Simulation summary

DFT-PBEsol run on Al2SbP in I-42d finished: ΔE_mix vs. P42/mnm AlP and P42/mnm AlSb = 67.12 meV per atom